Computed values

bare Ru(0001) slab, surface Ru atom (bonded to H and 9 Ru, and to Si of the adsorbate; 0.1 Å above the adsorbate-free surface's top heavy atom) beside reacted SiH(NMe2)3 (split into C6H18N3Si (on Ru) and H (on Ru)), at a coverage of 0.99/nm² by r²SCAN+rVV10 (remark: other products may be lower) → bond distance R(Ru–H) 1.80 Å, length of the shortest ruthenium–ruthenium bond 2.64 Å, longest Ru–Ru bond length 2.76 Å, ruthenium–silicon bond distance to the adsorbate 2.36 Å